{"formula": "monoclinic Nb2Sn3S10", "sg": "C2/m, no. 12", "xc": "r2SCAN", "remark": "doubtful: it includes the strain energy of another functional's geometry", "ΔEf [eV atom⁻¹]": -0.7}